Calculated properties

SiC (F-43m), In_Si substitutional defect at a 90° Shockley partial with C core, Burgers vector 1/6⟨112⟩, line along ⟨110⟩, glide plane (111), core structure: glide set, with the double-period reconstruction, one defect per 12.3 Å of line; dielectric-dependent r²SCAN hybrid on r²SCAN geometries (remark: the same calculation in r2SCAN missed its lab check in Si); defect–dislocation binding energy for q = -1, positive for attraction: 1.22 eV
amorphous In-Ga-Zn oxide (In:Ga:Zn = 4:1:1), O atom (neighbours Ga at 1.85 Å (which has 4 O), In at 2.06 Å (5 O), In at 2.14 Å (5 O); 2.33 Å from the defect) at an O vacancy (charge +2; the missing O was bonded to 2 In and 1 Ga; nearest metals In at 2.5 Å, Ga at 2.6 Å, In at 2.6 Å, In at 3.2 Å and In at 3.5 Å), 1 eV broadening, energy scale calibrated to ZnO's measured peak; r²SCAN with half a core hole (remark: not checked against measurements; a learned potential made the glass); maximum cross-section σ_max of the 1st of 3 O K-edge absorption peaks: 1.36 Mb; cross section at the 2nd of 3 maxima in the O K-edge NEXAFS: 0.79 Mb; maximum cross-section of the 3rd of 3 peaks in the O K-edge absorption spectrum: 0.49 Mb
amorphous In-Ga-O with In:Ga = 1:1, O atom (bonded to 1 In and 2 Ga; 2.78 Å from the defect) at interstitial H (charge -1; as H on metal; nearest metals Ga at 1.6 Å, In at 2.0 Å, Ga at 2.7 Å, In at 2.7 Å and Ga at 3.3 Å); r2SCAN (remark: such values missed their lab check; a learned potential made the glass; usually not the lowest form at this charge); C_Q(¹⁷O): 5.07 MHz; asymmetry parameter of the nuclear quadrupole interaction: 0.10
elementary step HCHO* → HCO* + H* on F-covered Mo(110) with 10.7 preadsorbed F atoms per nm², A = 1.12 nm²; harmonic transition-state theory on optB88-vdW//rev-vdW-DF2 (remark: the same calculation in rev-vdW-DF2 missed its lab check on clean surfaces' barriers; the layer has a lower arrangement that the search missed; the layer rearranges into a higher form than its reference, and a lower one may exist; any barrier to entering the layer is left out); log10 of the reactive sticking probability at 300 °C, assuming no blocking by the layer: 0.0
reaction Ni(tmeda)Cl2(g) + 3 SiH3N(CH3)2(g) → NiSi2(s) + tmeda(g) + 3 CH3NCH2(g) + SiCl2(g) + 6 H2(g), tmeda: tetramethylethylenediamine; ωB97M-V with measured sublimation enthalpies and rev-vdW-DF2's formation energy of the solid (remark: this method missed its lab check); enthalpy of reaction at 298 K: 3.94 eV
protonolysis reaction W(NH2)2F4(g) + NH3(g) → W(NH2)3F3(g) + HF(g); ωB97X-D3(BJ); r(W–N) for the bond formed in the first product: 1.94 Å; Mayer bond index for the W-N bond formed in the first product: 1.34; partial atomic charge (Hirshfeld) on W in product 1: 0.80 e; d(H–F) of the new bond in the second product: 0.93 Å; second-product Mayer bond order for the newly created H–F bond: 0.97
O-vacancy–2H complex near the interface of an Al2O3 overlayer on Al0.25Ga0.75N(0001), a-Al2O3/Al0.25Ga0.75N(0001) Ga-face, interface 1, 0.8 Å into the a-Al2O3; r2SCAN (remark: one site in one model; not checked against measurements); binding energy (positive if bound) relative to 2 separate atoms of interstitial H 4.8 Å into the amorphous Al2O3 (Fermi level at the CBM of Al0.25Ga0.75N): 0.70 eV
wz-Zn0.67Mg0.33O with a cation-site Ca concentration of 16.7%, unstressed, disorder represented by a single Zn24Mg16Ca8O48 quasirandom cell; r²SCAN+rVV10 (remark: not checked against measurements); vL along c at constant D: 6.45 km/s
amorphous InGaZnO4 quenched at 270 K/ps, In atom (bonded to 6 O; 3.33 Å from the defect) at an O vacancy with one H 4.6 Å away (charge +1; as H on metal; the missing O was bonded to 1 In and 3 Zn; the metals nearest to the vacant site are Zn at 1.9 Å, Zn at 2.3 Å, In at 2.6 Å, Zn at 2.9 Å and Ga at 3.2 Å); r2SCAN (remark: such values missed their lab check, which had only other elements; a learned potential made the glass; includes a lasting rearrangement of the glass); ¹¹⁵In quadrupolar coupling constant C_Q: 277 MHz; asymmetry parameter of the nuclear quadrupole interaction: 0.33
Ni (Fm-3m), unsupported 1.73-nm-thick nanosheet with (100) faces, made, 10 atomic layers thick, [011] transport at 300 K, states projected onto atom-centered spheres; PBEsol (remark: a lower magnetic state may have been missed); G_layer/G_total (ballistic, layer 1 from the top): 9.8 %; G_layer/G_total (ballistic, layer 2 from the top): 9.7 %; G_layer/G_total (ballistic, layer 3 from the top): 9.9 %; G_layer/G_total (ballistic, layer 4 from the top): 10.4 %; G_layer/G_total (ballistic, layer 5 from the top): 10.2 %
O vacancy in amorphous In2O3 (in cells of 150 atoms); HISS (remark: a learned potential made the glass; not checked against measurements; only 11 of 24 sites gave a value; leaves out sites that trap nothing; some of its traps are shallow in r2SCAN, and may ionise in a larger cell); standard deviation over sites of the +2/0 transition level, both charges at one site: 0.29 eV
Ru(0001) (clean surface), C atom (in C14H18Ru; bonded to H and 2 C, and to Ru of the surface; C-C 1.44 Å, C-surface Ru 2.26 Å; one of 2 alike) of reacted Ru(EtCp)2 (rearranged), adsorbed at an areal density of 0.99/nm²; r²SCAN ΔSCF on r²SCAN+rVV10 geometries (remark: not checked against measurements; other products may be lower); core-level C 1s binding-energy shift (relative to C bonded to H, 2 C and Ru in gaseous Ru(EtCp)2, a mean over 8 such atoms, after adding the adsorbate-free surface's work function): -0.63 eV; initial-state part of the C 1s shift (relative to C bonded to H, 2 C and Ru in gaseous Ru(EtCp)2, a mean over 8 such atoms, after adding the adsorbate-free surface's work function): 1.71 eV; final-state (screening) part of the C 1s shift (relative to C bonded to H, 2 C and Ru in gaseous Ru(EtCp)2, a mean over 8 such atoms, after adding the adsorbate-free surface's work function): -2.34 eV
SiMe3(NMe2) adsorbed on AlN(0001), with three F for every four top Al atoms, coverage 1.00 per nm², intact; r²SCAN+rVV10 (remark: the slab has an unscreened polarization field; a bond of the surface opens); shortest C-Al bond length between adsorbate and surface: 2.29 Å; shortest N-Al bond length between adsorbate and surface: 2.08 Å; largest change in Si-N bond length on adsorption: 0.172 Å; largest change in C-N bond length on adsorption: 0.069 Å; largest change in Si-C bond length on adsorption: -0.024 Å
the aqueous half-reaction [WOF3(OH)(H2O)]⁻ + H⁺ + e⁻ ⇌ [WF3(OH)2(H2O)]⁻; r²SCAN-D4/SMD//B3LYP-D4 with 12 explicit outer waters (remark: the method's mean absolute error on like measurements is 0.30 V; a species may have a lower form); standard potential E° vs. SHE: -1.09 V
Ti2N (P4_2/mnm), anti-rutile-type structure, in shear on (010) along [001], other stresses relaxed; r2SCAN; energy increase ΔE relative to the unsheared crystal at 1.4% shear strain: 1.1 meV per atom; energy increase ΔE relative to the unsheared crystal at 3.5% shear strain: 7.2 meV per atom; energy increase ΔE relative to the unsheared crystal at 7% shear strain: 28.5 meV per atom; energy increase ΔE relative to the unsheared crystal at 10.5% shear strain: 62.9 meV per atom; energy increase ΔE relative to the unsheared crystal at 14% shear strain: 109.4 meV per atom; energy increase ΔE relative to the unsheared crystal at 17.5% shear strain: 165.6 meV per atom
interstitial O atom in the subsurface layers of the Si/Ti-terminated Ti5Si3(0001) slab, most favorable subsurface site in the top 2.15 Å for the most weakly adsorbed atom at a coverage of 10.4 O atoms per nm² (5 per supercell), the rest left on the surface; r²SCAN+rVV10 on rescaled rev-vdW-DF2 geometries (remark: the same calculation in rev-vdW-DF2 missed its lab check on pure metals; the slab may have a lower magnetic state; reference state: metastable, as a structure with one of the layer's atoms under the surface lies lower); energy relative to the O adatom: -1.85 eV
amorphous SiO2 with 4.1 OH per nm², band of the Si-O stretch of OH bonded to Si (mixed with the Si-O stretch of O bonded to Hf and Si; 2 modes per cell) at the reacting site after the step O-H* + O-Hf(C5H5)(NMe2)2* → (O)2Hf(C5H5)(NMe2)* + HNMe2 (earlier: HfCp(NMe2)3 binds at O-H and loses NMe2 as HNMe2), 1.5 nm² cell; rev-vdW-DF2 (remark: such values missed their lab check in r2SCAN+rVV10; one small patch, and a learned potential made the glass; the product may have lower forms); intensity-weighted mean harmonic frequency: 943 cm-1
an extra Ni atom in amorphous Ta3N5, charge 0, mean over cells; r2SCAN (remark: a learned potential made the glass; charge or spin leaves the guest in some cells; an electronic state is unsure); Bader charge of Ni in the initial state of the migration: 0.57 e; total magnetic moment in the initial state of migration: 0.0 Bohr magnetons; distance from Ni to its nearest atom at the start of migration: 1.94 Å; network deformation energy of the glass in the initial configuration of the diffusion hop: 0.95 eV
GaN (P6_3mc), Cd replacing Ga at a mixed edge–screw threading dislocation with an a+c Burgers vector, 1/3⟨11-23⟩ dislocation on (1-100), line parallel to [0001], energetically preferred core among those found, defect–defect distance along the line 10.4 Å; r2SCAN; nearest-neighbor distance of Cd in bulk, q = -1: 2.18 Å; q_Löwdin(Cd), bulk, defect charge -1: 1.54 e
the reaction SiH3CH3* → SiH2CH3* + H* on Co/Si-terminated CoSi(100) precovered with 0.6 iPr-dad per nm², 1.56 nm² cell, iPr-dad: 1,4-diisopropyl-1,4-diazabutadiene; rev-vdW-DF2; Si–H distance in the transition state, breaking bond: 2.46 Å; modulus of the imaginary harmonic frequency of the transition structure on a rigid slab: 324 cm-1; net Bader charge of the adsorbate at the transition state: -0.14 e; zero-point vibrational energy correction to the forward reaction barrier: -0.07 eV
Ga2O3 with an amorphous structure, Ga atom (bonded to 5 O; 2.71 Å from the defect) at an O vacancy holding two H (charge +2; as one H on metal and a hydroxyl; the missing O was bonded to 3 Ga; nearest metals Ga at 1.9 Å, Ga at 2.3 Å, Ga at 2.5 Å, Ga at 2.7 Å and Ga at 2.9 Å); LAK on r²SCAN geometries (remark: such values missed their lab check; a learned potential made the glass); NQCC C_Q for Ga-71: 20.9 MHz
C (Fd-3m), Fe_C defect, charge +1, spin 1/2, about D2d symmetry, nucleus: C with 4 C at 1.53 to 1.54 Å, 3.91 Å from the atom with the most spin, mean of 8 alike; DD-PBE0 on HSE06 geometries; ¹³C Fermi contact term a: -1.67 MHz; anisotropic ¹³C HFC A_aniso (A∥ = A_iso + 2A_aniso): -0.23 MHz; spin density integrated over the atom's Voronoi cell: -0.003 electrons
gas-phase dissociative electron attachment e⁻ + TeMe(OSiMe3) → Te(OSiMe3)⁻ + CH3; CCSD(T)//ωB97X-D3(BJ) (remark: not checked against measurements); thermochemical threshold at 0 K: 0.18 eV
a-SiOₓ (x = 1.75, Si40O70 model), reaction Si-Si + HBr → Si-Br + H-Si of one molecule with one Si-Si bond, minimum over the sampled bonds of this type; rev-vdW-DF2 on r²SCAN+rVV10 geometries (remark: barely checked against measurements; the glass is a bond-switching model; probably about 0.2 eV too low, to judge by coupled cluster on molecules); relative TS energy ΔETS (w.r.t. the gas-phase reactant and guest-free glass): 0.84 eV
zinc-blende CdTe (F-43m), vacancy of Te, in its lowest form at each charge; DD-r²SCAN (remark: not checked against measurements); relaxation volume of the defect with charge +2, electron chemical potential at the VBM: 36.8 Å³; V_rel (q = +2, EF = CBM): 63.6 Å³; sensitivity of the defect formation energy to biaxial tensile strain in the (001) plane, charge state +2, electron chemical potential at the VBM: -64 meV/%; slope of defect formation energy vs. tensile strain, uniaxial stress along [110], charge +2, Fermi level at the valence band edge: -32 meV/%
amorphous In-Zn oxide (In:Zn = 1:5), O atom (bonded to 2 In and 2 Zn; 2.93 Å from the defect) at an O vacancy (charge 0; the missing O was bonded to 1 In and 3 Zn; nearest metals Zn at 1.3 Å, Zn at 1.5 Å, Zn at 2.1 Å, In at 2.6 Å and In at 3.4 Å); r2SCAN (remark: such values missed their lab check; a learned potential made the glass; includes a lasting rearrangement of the glass); C_Q(¹⁷O): 1.48 MHz; asymmetry parameter of the nuclear quadrupole interaction: 0.20
unpassivated Si(111) surface in the 2×2 adatom–rest-atom structure, C atom (in CH3; bonded to 3 H, and to Si of the surface) of reacted GaMe3 (split into C2H6Ga (on Si) and CH3 (on Si)), adsorbed at an areal density of 0.65/nm²; PBEsol ΔSCF on r²SCAN+rVV10 geometries (remark: its lab check passed, but had no case like this; the real surface's full reconstruction is left out; other products may be lower); C 1s BE (vs. E_vac of the adsorbate-free surface, one-point calibration to experiment): 288.92 eV
amorphous In-Zn-O with In:Zn = 2:1, O atom (neighbours In at 2.00 Å (which has 4 O), In at 2.12 Å (6 O), In at 2.16 Å (6 O); 2.0 Å from the defect) at an O vacancy (charge +2; the missing O was bonded to 3 In and 1 Zn; nearest metals In at 2.0 Å, Zn at 2.4 Å, In at 2.5 Å, In at 2.6 Å and Zn at 3.2 Å), smeared by 1 eV, energy axis anchored to the peak position measured for ZnO; r²SCAN with a full core hole (remark: not checked against measurements; a learned potential made the glass); maximum cross-section σ_max of the 1st of 3 O K-edge absorption peaks: 1.02 Mb; cross section at the 2nd of 3 maxima in the O K-edge NEXAFS: 0.59 Mb; maximum cross-section of the 3rd of 3 peaks in the O K-edge absorption spectrum: 0.58 Mb
amorphous Ga-Zn oxide (Ga:Zn = 1:2), O atom (bonded to 1 Ga and 3 Zn at 1.88 to 2.22 Å), defect-free, quenched sample 6; LAK on r²SCAN geometries (remark: such values missed their lab check; a learned potential made the glass); C_Q(¹⁷O): -2.56 MHz
coherent, periodic (110) multilayer of perovskite-phase SrTiO3 and CaTiO3, 2 + 2 cation monolayers per repeat, unstressed cell, P-1, pseudocubic axes (a ≤ b), single domain, 0 K, clamped (fixed strain); PBEsol (remark: the same calculation in r2SCAN+rVV10 missed its lab check; a very soft mode makes the permittivity uncertain normal to the layers; functionals disagree over twofold along one direction; omits the quantum motion that keeps real SrTiO3 non-polar); isotropic average of the static dielectric tensor: 1060; cross-plane static dielectric constant κ: 1870; a-axis static dielectric constant: 960; static dielectric constant along b: 2010; static dielectric constant along c: 192
protonolysis reaction W(CH3)6(g) + HI(g) → W(CH3)5I(g) + CH4(g); ωB97X-D3(BJ); ΔrS(298 K, 1 bar): -5.5 J/(mol K); ΣZPE(products) − ΣZPE(reactants): 12.8 kJ mol⁻¹
the aqueous half-reaction [Sn(C6H6O7)(OH)2(H2O)2] + 2 e⁻ ⇌ [Sn(C6H4O7)(H2O)]²⁻ + 3 H2O, ligand, in any protonation state: citrate; ωB97M-V/SMD//B3LYP-D4 with 12 explicit outer waters (remark: the method's mean absolute error on like measurements is 0.19 V); standard potential E° vs. SHE: -0.01 V